Calculated properties

Compound & Symmetry & System & Theory & Result \\
\hline
Fe$_4$CoNi$_3$B$_4$ & #38 & neutral $\mathrm{Ni_{Fe}}$ center (next to 4 B, 1 Co, 3 Fe and 7 Ni), 36-atom cell & r²SCAN & DOS near E$_F$ (about ±0.4 eV) 0.592 states/eV per atom; DOS spin polarization near E$_F$ -48.47 %; total spin moment per cell 32.27 μ_B; largest on-site spin moment 2.509 μ_B \\
Ti$_3$Nb$_2$CN$_4$ & #107 & neutral $\mathrm{Ti_{Nb}}$ center (next to 1 C and 5 N), 50-atom cell & r²SCAN & DOS near E$_F$ (about ±0.4 eV) 0.397 states/eV per atom \\